Simulation summary

MnSiN2 (P63/mmc) by LDA (remark: not the ground state; doubtful: it includes the strain energy of another functional's geometry) -> energy of formation -0.40 eV/atom
LiCa2AlSe4 (I-4) by PET-MAD-S 1.6 (machine-learned potential) -> energy of formation -1.62 eV/atom
Y2P (P4/nmm) by LDA -> energy of formation -1.04 eV/atom
Fe3Ga2Si4 (Cmcm) by r²SCAN+rVV10 (remark: doubtful: it includes the strain energy of another functional's geometry) -> energy of formation -0.16 eV/atom